Calculations on a normal Hf–O bond near the HfSiO4/Si interface on the (001) face (1.4 Å into the amorphous HfSiO4 from interface 1, the upper (001) face of Si against HfSiO4, total charge 0, reaction: Hf-O + H2O → Hf-OH + H-O) with RPBE (remark: one path at one site in one model; the bonds that change differ from those named; not checked against measurements) yield an activation barrier in the forward direction of 1.67 eV, an activation energy of the reverse reaction of 0.58 eV and a reaction energy of 1.09 eV.
With r2SCAN+rVV10, we obtain for a V_O defect in the vicinity of the polar-face 4H-SiC/nitrided SiO2 interface (5.6 Å into the amorphous SiO2 from interface 1, the Si face, (0001), of 4H-SiC against nitrided SiO2, total charge 0, reaction: Si-Si + H2O → Si-OH + H-Si) (remark: one path at one site in one model; may include a change elsewhere in the stack; not checked against measurements) an activation barrier in the forward direction of 1.10 eV, an activation energy of the reverse reaction of 3.40 eV and a reaction energy of -2.30 eV.